Computed values

Q: What does RPBE on r²SCAN geometries give for Rh migration by the vacancy mechanism in Mo3Si (Pm-3n) (on Mo's site, paired with a vacancy of Mo) (remark: not checked against measurements; an upper bound; activation energies built on it missed their lab check)?
A: The Em along [010] is 2.74 eV, the upper-bound activation energy for migration in three dimensions is 2.86 eV and the highest transition-state energy among the impurity hops, referenced to the ground-state impurity–vacancy complex is 1.83 eV.

Task: estimate the r²SCAN result for vacancy-mediated migration of Ni in hexagonal niobium disilicide (NbSi2) (P6222) (on Nb's site, paired with a vacancy of Nb) (remark: not checked against measurements; an upper bound; activation energies built on it missed their lab check).
Answer: Em along [001] 4.54 eV, upper-bound activation energy for migration in three dimensions 4.70 eV and highest transition-state energy among the impurity hops, referenced to the ground-state impurity–vacancy complex 2.40 eV

Task: estimate the RPBE on r²SCAN geometries result for vacancy-mediated migration of Bi in hexagonal vanadium aluminium carbide (V2AlC) (P63/mmc) (on Al's site, paired with a vacancy of Al) (remark: not checked against measurements; activation energies built on it missed their lab check).
Answer: in-plane migration barrier, (001) plane 0.84 eV and highest transition-state energy among the impurity hops, referenced to the ground-state impurity–vacancy complex 0.44 eV

Q: What does PBEsol give for diffusion of the pair of substitutional Cl and a vacancy on Al sites along the Σ5 (310)[001] symmetric tilt grain boundary in θ-CuAl2 (remark: not checked against measurements; a path might leave an antisite behind)?
A: The activation energy for migration along [1-30] is 2.49 eV, the minimum migration barrier over directions, relative to the bulk value is 0.17 eV and the migration barrier in the easiest direction minus the bulk's, plus the segregation energy is -1.33 eV.

Task: estimate the optB86b-vdW on r²SCAN geometries result for vacancy-mediated migration of Ge in cubic RuTi (Pm-3m) (on Ru's site, paired with a vacancy of Ru) (remark: not checked against measurements; an upper bound; activation energies built on it missed their lab check).
Answer: migration barrier in all three dimensions 4.08 eV and highest transition-state energy among the impurity hops, referenced to the ground-state impurity–vacancy complex 2.97 eV

Q: What does optB86b-vdW on r²SCAN geometries give for Mn(i) diffusion in trigonal niobium subnitride (Nb2N) (P-31m) (remark: not checked against measurements)?
A: The in-plane migration barrier, (001) plane is 0.72 eV, the upper-bound activation energy for migration in three dimensions is 1.27 eV, the solution energy at the highest saddle point, relative to bulk Mn is 5.06 eV, the energy of the true interstitial relative to the lowest-energy configuration, in which it occupies a host site is 0.10 eV and the Em for the direct interstitial mechanism, solute never residing on a host site is 0.62 eV.

Task: estimate the RPBE result for diffusion of the interstitial N along the Σ5 (310)[001] symmetric tilt grain boundary in CsCl-type RuAl (remark: not checked against measurements).
Answer: activation energy for migration along [001] 0.87 eV, activation energy for migration along [1-30] 2.03 eV, minimum migration barrier over directions, relative to the bulk value -0.77 eV and migration barrier in the easiest direction minus the bulk's, plus the segregation energy -1.50 eV

Task: estimate the PBEsol on r²SCAN geometries result for vacancy-mediated migration of K in cubic trinickel silicide (Ni3Si) (Pm-3m) (on Ni's site, paired with a vacancy of Ni) (remark: not checked against measurements; activation energies built on it missed their lab check).
Answer: migration barrier in all three dimensions 2.26 eV and highest transition-state energy among the impurity hops, referenced to the ground-state impurity–vacancy complex 2.26 eV

Task: estimate the RPBE result for diffusion of the interstitial O along the coincidence interface of Al-terminated θ-CuAl2(001) with TiN(001) (matched at 1:4 surface cells, rotated by 0°, TiN strained by 0.3% and 0.3%) (remark: the same calculation in r2SCAN missed its lab check; an idealized interface).
Answer: activation energy for migration along [010] 1.84 eV, activation energy for migration along [-100] 1.84 eV, minimum migration barrier over directions, relative to the bulk value 0.77 eV and migration barrier in the easiest direction minus the bulk's, plus the segregation energy 0.51 eV

Q: What does PBEsol on r²SCAN geometries give for vacancy-mediated migration of Ca in cubic OsAl (Pm-3m) (on Al's site, paired with a vacancy of Al) (remark: not checked against measurements; an upper bound; activation energies built on it missed their lab check)?
A: The migration barrier in all three dimensions is 4.44 eV and the highest transition-state energy among the impurity hops, referenced to the ground-state impurity–vacancy complex is 3.28 eV.

Task: estimate the r²SCAN result for Be(i) diffusion in gallium(III) arsenide (GaAs) (path: the lowest for long-range travel, charge +2).
Answer: migration barrier Em 0.74 eV

Q: What does optB86b-vdW on r²SCAN geometries give for vacancy-mediated migration of Os in hexagonal vanadium mononitride (VN) (P-6m2) (on N's site, paired with a vacancy of N) (remark: not checked against measurements; activation energies built on it missed their lab check)?
A: The in-plane migration barrier, (001) plane is 3.80 eV, the upper-bound activation energy for migration in three dimensions is 3.92 eV and the highest transition-state energy among the impurity hops, referenced to the ground-state impurity–vacancy complex is 3.80 eV.

Task: estimate the optB86b-vdW on r²SCAN geometries result for W(i) diffusion in cubic nickel disilicide (NiSi2) (Fm-3m) (remark: not checked against measurements).
Answer: migration barrier in all three dimensions 5.09 eV and solution energy at the highest saddle point, relative to bulk W 5.94 eV

Task: estimate the r²SCAN result for Sc migration by the interstitial mechanism in Ta5N6 (P63/mcm) (remark: not checked against measurements; the ideal crystal is unstable in this method; a lower path may be missing; may be a little too low, as the path may rely on the cell's periodic images).
Answer: in-plane migration barrier, (001) plane 4.50 eV, upper-bound activation energy for migration in three dimensions 6.91 eV and solution energy at the highest saddle point, relative to bulk Sc 3.12 eV

Task: estimate the PBEsol result for diffusion of the Ti self-interstitial along the Σ5 (310)[001] symmetric tilt grain boundary in rock-salt TiN (remark: not checked against measurements).
Answer: activation energy for migration along [001] 2.75 eV, activation energy for migration along [1-30] 2.53 eV, minimum migration barrier over directions, relative to the bulk value 2.44 eV and migration barrier in the easiest direction minus the bulk's, plus the segregation energy -5.52 eV

Task: estimate the DD-PBE0 result for V_O migration along the (100) twin boundary of monoclinic HfO2 (charge 0) (remark: the same calculation in r2SCAN missed its lab check).
Answer: activation energy for migration along [010] 2.76 eV

Q: What does PBEsol on r²SCAN geometries give for Re(i) diffusion in orthorhombic dinickel silicide (Ni2Si) (Pnma) (axes b < a < c) (remark: not checked against measurements; the whole cell distorts, so it may depend on the cell's size)?
A: The Em along [010] is 2.08 eV, the migration barrier in all three dimensions is 2.20 eV and the solution energy at the highest saddle point, relative to bulk Re is 6.19 eV.

Task: estimate the RPBE on r²SCAN geometries result for vacancy-mediated migration of Cu in cubic rhodium aluminide (RhAl) (Pm-3m) (on Al's site, paired with a vacancy of Al) (remark: not checked against measurements; activation energies built on it missed their lab check).
Answer: migration barrier in all three dimensions 2.13 eV and highest transition-state energy among the impurity hops, referenced to the ground-state impurity–vacancy complex 2.13 eV

Q: What does RPBE give for diffusion of the pair of substitutional Pd and a vacancy on Al sites along the Σ5 (210)[001] symmetric tilt grain boundary in L12 Al3Sc (remark: not checked against measurements)?
A: The activation energy for migration along [001] is 1.10 eV, the activation energy for migration along [1-20] is 1.79 eV, the minimum migration barrier over directions, relative to the bulk value is -0.11 eV and the migration barrier in the easiest direction minus the bulk's, plus the segregation energy is -1.65 eV.

Q: What does PBEsol give for diffusion of the interstitial F in bulk C11b MoSi2 (remark: not checked against measurements)?
A: The migration activation energy is 0.24 eV.

Q: What does optB86b-vdW on r²SCAN geometries give for Cr migration by the interstitial mechanism in TiTaN2 (I41/amd) (an ordered alloy) (remark: not checked against measurements)?
A: The Em along [100] is 0.64 eV, the migration barrier in all three dimensions is 0.65 eV and the solution energy at the highest saddle point, relative to bulk Cr is 6.85 eV.

Task: estimate the RPBE result for diffusion of the pair of substitutional Zr and a vacancy on Si sites along the (114)[1-10] symmetric tilt grain boundary in C11b WSi2 (remark: not checked against measurements).
Answer: activation energy for migration along [1-10] 3.50 eV, activation energy for migration along [22-1] 5.38 eV and minimum migration barrier over directions, relative to the bulk value 1.85 eV

Q: What does RPBE on r²SCAN geometries give for Mn(i) diffusion in tetragonal ditungsten nitride (W2N) (I41/amd) (remark: not checked against measurements; the host's order may not be its lowest)?
A: The migration barrier in all three dimensions is 1.05 eV and the solution energy at the highest saddle point, relative to bulk Mn is 5.46 eV.

Task: estimate the PBEsol on r²SCAN geometries result for vacancy-mediated migration of Zr in cubic hafnium monocarbide (HfC) (Fm-3m) (on Hf's site, paired with a vacancy of Hf) (remark: not checked against measurements; a lower path may be missing; activation energies built on it missed their lab check).
Answer: migration barrier in all three dimensions 4.89 eV and highest transition-state energy among the impurity hops, referenced to the ground-state impurity–vacancy complex 4.47 eV